r²SCAN run on TiAlB4 [P6/mmm, #191], m/n superlattice, m = 1, n = 1 finished: volume = 9 Å³ per atom
r²SCAN run on In2Ga2PN2Sb [P-4, #81], m/n superlattice, m = 2, n = 2 finished: volume = 19 Å³ per atom
PBEsol run on Ca4Pt4ZnCd [Pmmn, #59], m/n superlattice, m = 2, n = 2 finished: volume = 21 Å³ per atom
r2SCAN+SOC run on YLu [P-6m2], 1 + 1 superlattice finished: volume = 31 Å³ per atom